DFT results

When BaRh(BO₃)₂ (R3̄) is calculated with r2SCAN, the electron density of states mass is 2.9 m_e, the effective density of conduction states at 300 K is 1.2e+20 per cm³, the distance to the next conduction band of its spin is 1.92 eV, the hole mass is 3.4 m_e, the hole density of states mass is 5.3 m_e and the effective density of valence states at 300 K is 3.1e+20 per cm³.
When Sc2MgPd2 (P4/mbm) is calculated with r2SCAN, the mean Bader basin volume (Sc) is 11.7 Å³, the mean Bader basin volume (Mg) is 9.7 Å³ and the mean Bader basin volume (Pd) is 31.3 Å³.
We ran r2SCAN on Cs₃Ca₂H₇ (I4/mmm) and found that its energy above hull is 2 meV/atom, its cohesive energy is 2.35 eV/atom and its density is 3.09 g/cm³.
We ran r2SCAN on LaNbRh₂Sb₂ (Pmn2₁) and found that its electron density of states mass is 1.2 m_e, its effective density of conduction states at 300 K is 3.4e+19 per cm³, its distance to the next conduction band is 0.00 eV, its hole mass is 1.6 m_e, its hole density of states mass is 3.1 m_e and its effective density of valence states at 300 K is 1.4e+20 per cm³.
When Na₃Cr₃SiSe₈ (R3̄m) is calculated with r2SCAN, the distance to the next valence band of its spin is 0.00 eV.
When Ca₂ScMn₆Si₆ (I4/mmm) is calculated with r2SCAN, the quadrupole coupling size (Sc) is 8.40 MHz and the highest NQR line (Sc) is 1.80 MHz.
We ran r2SCAN on BiInSnO₆ (P4₂nm) and found that its electrons per atom (filled shells, O 2p) is 5.0 and its band centre from the valence band top (filled shells, O 2p) is -2.18 eV.
When ScHf₂Rh₂ (Cmcm) is calculated with r2SCAN, the electrons per atom (filled shells, Sc 3d) is 1.7, the band centre from the Fermi level (filled shells, Sc 3d) is -2.37 eV, the electrons per atom (filled shells, Hf 5d) is 3.0, the band centre from the Fermi level (filled shells, Hf 5d) is -2.63 eV, the electrons per atom (filled shells, Rh 4d) is 8.3 and the band centre from the Fermi level (filled shells, Rh 4d) is -3.27 eV.
We ran r2SCAN on ScZrMnNi₃ (R3m) and found that its unscreened plasma energy of free electrons is 3.59 eV, its least unscreened plasma energy over polarisations is 3.40 eV, its lowest plasmon is 14.97 eV, its plasmonic quality −ε1/ε2 at 633 nm is 0.14, its sunlight absorbed by an opaque piece is 39 % and its daylight through a 10 nm film is 20 %.
We ran r2SCAN+rVV10 on the Mössbauer hyperfine parameters of 121Sb in MnSb₂F₁₂ (P1̄) and found that its isomer shift against InSb (Sb) is 9.70 mm/s, its quadrupole coupling (Sb) is -2.09 mm/s, its field gradient Vzz (Sb) is 4.76 ×10²¹ V/m² and its field gradient's asymmetry (Sb) is 0.22.
When Mg₆NiBi₂ (P6̄2m) is calculated with r2SCAN, the formation energy is -0.19 eV/atom.
When NaCu₂AsS₄ (I4̄2m) is calculated with r2SCAN, the electron density of states mass is 0.51 m_e, the effective density of conduction states at 300 K is 9.2e+18 per cm³, the distance to the next conduction band is 1.29 eV, the hole mass is 0.92 m_e, the hole density of states mass is 1.5 m_e and the effective density of valence states at 300 K is 4.6e+19 per cm³.
We ran r2SCAN on ScGaO₃ (Pnma) and found that its mean Bader charge (Sc) is 2.11 e, its mean Bader charge (Ga) is 2.00 e and its mean Bader charge (O) is -1.37 e.
We ran r2SCAN+rVV10 on Li₃Ba₂US₆ (C2/m) and found that its volume is 24.5 Å³/atom.
We ran r2SCAN on Ni₃Zn₂Ga (P3̄m1) and found that its colour CIELAB (L*) is 77, its colour CIELAB (a*) is -2, its colour CIELAB (b*) is 16 and its colour CIELAB (C*) is 16.
We ran r2SCAN on Y₃Pd₂Cu₄ (C2/m) and found that its plasma frequency is 4.49 eV, its rms Fermi velocity is 4.70 ×10⁵ m/s, its resistivity times mean free path is 12.6 ×10⁻¹⁶ Ω m², its lowest plasma frequency is 3.72 eV, its highest plasma frequency is 5.05 eV and its resistivity times mean free path along best axis is 10.4 ×10⁻¹⁶ Ω m².